PBE0 gives tetragonal lead tin telluride (PbSnTe2) (P4/mmm, No. 123) (remark: doubtful: it includes the strain energy of another functional's geometry) an energy relative to the Pmm2 order of 2.954 meV/atom.
PBEsol predicts that Ga2Al2AsSb3 (Pmm2) (Pm order) has an energy relative to the Pmm2 order of 0.929 meV/atom.
RPA@r2SCAN gives SiSSe (I-4m2) an energy relative to the Pmm2 order of -2.066 meV/atom.
PBEsol predicts that Mg2HgZnSeTe3 (Pm) has an energy relative to the Pmm2 order of -21.98 meV/atom.
Stillinger-Weber (force field) predicts that CdHgSSe (P2221) has an energy relative to the Pmm2 order of 0.067 meV/atom.
HSE06 gives orthorhombic zinc mercury selenide (Zn3HgSe4) (Fmm2, No. 42) (ordered Amm2 structure) an energy relative to the Pmm2 order of -2.649 meV/atom.
MACE-MPA-0 (machine-learned potential) predicts that ScCoBC (Pm) (Pm order with 33% unlike pairs) has an energy relative to the Pmm2 order of -22.04 meV/atom.
r2SCAN+D3(BJ) predicts that tetragonal Be1 Se1 Te1 Zn1 (I-4m2, No. 119) has an energy relative to the Pmm2 order of 6.855 meV/atom.